bare W(110) versus amorphous Si3N4 with 4.3 NH2 and 4.3 NH per nm², initial uptake of Mo(CO)6 after the inhibitor benzenethiol (100 Pa; a layer with a one-molecule gap in each cell wherever it stays), precursor at 10 Pa by transition-state theory on rev-vdW-DF2//r2SCAN+rVV10 (no better than guessing on published processes) (remark: this method missed its lab check on sticking probabilities; first steps on ideal surfaces, not a film's selectivity; one patch of a glass that a learned potential made; the slab has a lower form; this approach missed its lab check on selectivity; uptake on W(110) may be too high) → log10 of the uptake rate on W(110) over that on Si3N4 (150 °C) 13.2, log10 of the uptake rate on W(110) over that on Si3N4 (250 °C) 11.5, log10 of the uptake rate on W(110) over that on Si3N4 (350 °C) 10.3
reaction SiH(OH)2(g) → Si(OH)2(g) + H(g) by CCSD(T)//ωB97X-D3(BJ) (remark: not checked against measurements) → bond dissociation energy at 0 K 1.70 eV
Ge located at the Σ5 (001) twist grain boundary of bcc Mo, one solute atom per 0.99 nm² by PBEsol (remark: only its sign in r2SCAN was checked against measurements) → Rice-Wang change in the work of separation per solute atom (negative if embrittling) (solute at its most stable site on either fracture surface) -1.56 eV
amorphous SiO2 with 4.1 OH per nm², reaction [C4H10O2Si]H* + Ru(EtCp)2 → [C4H10O2Si]Ru(EtCp)* + EtCpH (Ru(EtCp)2 = bis(ethylcyclopentadienyl)ruthenium) at a full inhibitor layer of butyltrihydroxysilane (bound by Si(nBu)(OH)3 + H* → SiC4H11O2* + H2O; 2.8 per nm²), less one molecule per cell,, 1.45 nm² cell by HSE06-D3(BJ)//r2SCAN+rVV10 (remark: not checked against measurements; one patch of a glass that a learned potential made; the separated products may be too high; the slab has a lower form) → reaction energy (from the separated reactants to the separated products) 1.84 eV
rutile TiO2 (P42/mnm), Zn on Ti's site, charge -2 by r²SCAN (remark: such values missed their lab check, which had only other elements) → initial-state Ti 2p binding-energy shift from the perfect crystal (mean over 2 atoms 2.9 Å from the defect's centre) -0.19 eV, initial-state Ti 2p binding-energy shift from the perfect crystal (mean over 3 atoms 3.5 Å from the defect's centre) -0.16 eV
clean (110)-oriented GaP surface, reaction Mg(C5H5)2(g) → MgC5H5* + C5H5* (dissociative adsorption; MgC5H5 goes to the P atom and C5H5 to the Ga atom) at two bonded surface atoms (bare Ga and bare P), 1.25 nm² cell by r2SCAN+rVV10 (remark: this method missed its lab check on barriers; the saddle covers only part of the step) → activation barrier (from the adsorbed state) 1.24 eV, transition-state energy (relative to the separated reactants) 0.03 eV, reverse barrier 0.67 eV, overall barrier (largest rise from any state to a later one) 1.24 eV
intermediate species in Si–O bond rupture through attack of H2F3⁻ on Si(OSiH3)2F-OSiH3 (a molecular model of SiO2) in aqueous medium, 3 further explicit waters, etchant at 1 mol/L, associative path; at this point: adduct by B3LYP-D4/C-PCM → Si-O distance (bond to the leaving group) 1.679 Å
bare Cu(111), surface Cu atom (bonded to 9 Cu, and to Ge of the adsorbate; level with the adsorbate-free surface's top heavy atom; one of 3 alike) beside reacted GeCl2 (split into Ge (on Cu) and 2 × Cl (on Cu)), coverage 1.14 per nm² by RPBE ΔSCF on r2SCAN+rVV10 geometries (remark: its lab check passed, but had no case like this; other products may be lower) → core-level Cu 2p3/2 binding energy (from the Fermi level, calibrated to one measured line) 932.96 eV, core-level Cu 2p3/2 binding-energy shift (relative to the substrate's own line) 0.15 eV